DFT results

rev-vdW-DF2 predicts that AcOI in P4/nmm has a formation energy of -2.90 eV per atom.

DFT-r2SCAN predicts that Sc$_{4}$PtBi$_{2}$ in I4/mcm has a formation energy of -0.91 eV per atom.